formula, space group, case, functional, result
BiSbTe3, -, "freestanding sheet, -1.5% biaxial strain in its plane", DFT-PBEsol, ionization potential (IP) 4.96 eV
Zr3Sn3N8, "R-3m, No. 166", -, DFT-PBE, heat of formation -0.56 eV per atom